DFT results

Formula & Symmetry & System & Functional & Lowest Γ-point phonon frequency excluding acoustic modes (imaginary reported as negative) [cm^-1] \\
\hline
TiTaHfO6 & Imm2, No. 44 & - & MACE-MPA-0 (machine-learned potential) & -127.8 \\
NbB2 & P6/mmm & on the lattice of ZrB2 & GGA-PBEsol & 346.1 \\